First-principles data

* Cu2C2N3H2Cl2 (space group Imma, no. 74): r2SCAN ΔH_f -0.2 eV per atom
* ordered Sr0.5Ca0.5MgIn2 (space group R-3m, no. 166): r2SCAN mean net atomic charge of Sr from Bader analysis 1.37 e, mean net atomic charge of Ca from Bader analysis 1.32 e, mean net atomic charge of Mg from Bader analysis 1.41 e, mean net atomic charge of In from Bader analysis -1.38 e